Computed values

PtTe (space group R3̄m)
functional: r²SCAN
DOS near EF (about ±0.4 eV): 0.431 states/eV per atom

CaPt₂GaSi (space group Cmme)
functional: r²SCAN
DOS near EF (about ±0.4 eV): 0.501 states/eV per atom